formula	symmetry	system	theory	remark	result
VSSe	#186	-	r2SCAN+rVV10	not the ground state; doubtful	C$_{33}$ 47.42 GPa; C$_{44}$ 11.76 GPa; Poisson's ratio (Voigt–Reuss–Hill average) 0.231
Lu6MoO12	R-3	on the lattice of Sc6MoO12	PBEsol0	-	C$_{33}$ 441.3 GPa; C$_{44}$ 97.25 GPa; Poisson's ratio (Voigt–Reuss–Hill average) 0.349; polycrystalline longitudinal sound velocity 6.240 km/s; transverse sound velocity v$_{t}$ of the polycrystalline aggregate 3.002 km/s; Debye temperature derived from elastic moduli 452.1 K
TlScF$_{6}$	#148	-	r2SCAN	-	C$_{33}$ 62.65 GPa; C$_{44}$ 36.20 GPa; Poisson's ratio (Voigt–Reuss–Hill average) 0.115; polycrystalline longitudinal sound velocity 2.912 km/s; transverse sound velocity v$_{t}$ of the polycrystalline aggregate 1.921 km/s; Debye temperature derived from elastic moduli 253.6 K
Sc$_{4}$PtAg$_{2}$Ga	#166	-	PBEsol	-	C$_{33}$ 185.3 GPa; C$_{44}$ 35.34 GPa; Poisson's ratio (Voigt–Reuss–Hill average) 0.337; polycrystalline longitudinal sound velocity 4.563 km/s; transverse sound velocity v$_{t}$ of the polycrystalline aggregate 2.261 km/s; Debye temperature derived from elastic moduli 285.7 K